At the r2SCAN level, the point defect As_Si in BaRh4Si4 (I4/m) (substitution level 1/12) shows a lattice parameter along the a axis of 8.720 Å, a c-axis lattice parameter of 4.160 Å, a mean distance between the dopant and its 6 nearest neighbours of 2.492 Å and a per-atom volume change ΔV/V_0 of 0.880 %.
According to r2SCAN, the point defect Sb_P (site 2 of 4) in RuSi4P4 (P1) (substitution level 1/16) has a lattice parameter along the a axis of 4.990 Å, a b of 5.699 Å, a c-axis lattice parameter of 6.218 Å, a mean distance between the dopant and its 4 nearest neighbours of 2.536 Å and a per-atom volume change ΔV/V_0 of 2.127 %.
At the r2SCAN level, Ni3AgSn2Bi (Cm) shows a lattice parameter along the a axis of 12.28 Å, a b of 4.195 Å, a c-axis lattice parameter of 5.068 Å, a mass density of 9.695 g/cc, a mean distance to the closest neighbouring atom of 2.579 Å and a β (conventional cell) of 106.6 °.
According to PBEsol, CoNiCu2 (P-6m2) has a lattice parameter along the a axis of 2.462 Å and a c-axis lattice parameter of 8.264 Å.
According to r2SCAN, the point defect Li_Zn in Ca3Cu2Zn2Sb4 (P-3m1) (substitution level 1/6) has a lattice parameter along the a axis of 4.434 Å, a c-axis lattice parameter of 15.68 Å, a mean distance between the dopant and its 4 nearest neighbours of 2.738 Å and a per-atom volume change ΔV/V_0 of -0.172 %.
According to r2SCAN, ScHf4Rh5 (P4/mmm) has a lattice parameter along the a axis of 3.264 Å, a c-axis lattice parameter of 16.10 Å, a mass density of 12.33 g/cc, a mean distance to the closest neighbouring atom of 2.803 Å and a minimum distance between any two atoms of 2.781 Å.
According to r2SCAN, In3AlN2P2 (Amm2) has a lattice parameter along the a axis of 3.697 Å, a b of 7.654 Å and a c-axis lattice parameter of 10.60 Å.
At the r2SCAN level, body-centered tetragonal indium metal (remark: doubtful: the k-mesh, or the interpolation on it, may be too coarse) shows a lattice parameter along the a axis of 12.85 Å and a c-axis lattice parameter of 10.18 Å. Measurements on it find a = 4.598 Å (tetragonal, 298 K, face-centred cell).
At the r2SCAN level, As substituting for O (4-fold site) in A-type Y2O3 (P-3m1) (11.1% As) shows a lattice parameter along the a axis of 3.879 Å, a c-axis lattice parameter of 6.111 Å, a mean distance between the dopant and its 4 nearest neighbours of 2.769 Å and a per-atom volume change ΔV/V_0 of 17.68 %.
According to PBEsol, KNaMg2Bi2 (P4mm) has a lattice parameter along the a axis of 4.773 Å, a c-axis lattice parameter of 8.151 Å, a mass density of 4.727 g/cc, a mean distance to the closest neighbouring atom of 3.145 Å and an average bond length from K to its 9 closest atoms of 3.637 Å.
According to r2SCAN, Ag2CuTiS4 (I-42m) has a lattice parameter along the a axis of 5.457 Å and a c-axis lattice parameter of 11.37 Å.
At the PBEsol level, vanadium substituting for manganese in MnGaGe (P4/nmm) (substitution level 1/8) shows a lattice parameter along the a axis of 3.893 Å, a c-axis lattice parameter of 5.815 Å, a mean distance between the dopant and its 12 nearest neighbours of 2.648 Å and a per-atom volume change ΔV/V_0 of 1.952 %.